Compound	System	Method	Remark	Result
H_i in the interfacial region of GeO₂ on Ge(110)	1.8 Å into the amorphous GeO2 from interface 2, bonded to 1 O at charge +1, bonded to 1 O at charge -1	HISS	one site in one model; one charge is only metastable; the H stays a proton, with its electrons on the stack's own atoms; its depth differs with its charge; the same calculation in HSE06 missed its lab check	transition level above valence band of Ge (+1/0) 1.19 eV; transition level above valence band of Ge (+1/-1) 0.98 eV
interstitial H near the interface of Al2O3 on Ge(001)	0.5 Å into the amorphous Al2O3 from interface 2, the lower (001) face of Ge against Al2O3, bonded to 1 O at charge +1, bonded to 1 O at charge -1	HISS	one site in one model; one charge is only metastable; the H stays a proton, with its electrons on the stack's own atoms; not converged with the cell's size; the same calculation in HSE06 missed its lab check	transition level above valence band of Ge (0/-1) -0.27 eV